GeO3Ti (P4mm) (under an applied pressure of 8 GPa) was studied in SCAN, where its calculated band gap equals 1.88 eV.
Within HISS, ScAlSi2 (P-3m1) (on the lattice of LaAlSi2) is found to have a calculated band gap of 0.00 eV.
Within DFT-r2SCAN, CuNbPtW (Pmm2) is found to have a calculated band gap of 0.00 eV.
Within vdW-DF-C09, Al2AuIS3 (Cm) is found to have a calculated band gap of 1.36 eV.
C6H4Br2S (P21/c) (under an applied pressure of 0.5 GPa) was studied in RS-DDH, where its calculated band gap equals 4.44 eV.
Within rev-vdW-DF2, Hf2S10SnTi2 (C2/m) is found to have a calculated band gap of 0.33 eV.
Mg2TiO4 (Imma) (on the lattice of Mg2SiO4) was studied in DFT-HSE06, where its calculated band gap equals 5.35 eV.
Ni2Rh4TaW (P1) was studied in DFT-HSE06, where its calculated band gap equals 0.00 eV.
Within LDA+SOC, tantalum diphosphide (TaP2) (P6/mmm) is found to have a calculated band gap of 0.00 eV.
C6Cl2N2S4 (P21/c) (under an applied pressure of 4 GPa) was studied in HISS, where its calculated band gap equals 1.09 eV.
Hf3SSeTe4 (P3m1) ((0001) in-plane biaxial strain of +1.6%, no out-of-plane cell relaxation) was studied in HSE06+D3(BJ), where its calculated band gap equals 0.00 eV.
Within DFT (LDA), Co3Ge2S2 (R-3m) (+4.5% shear strain between [0001] and [1-100]) is found to have a calculated band gap of 0.00 eV.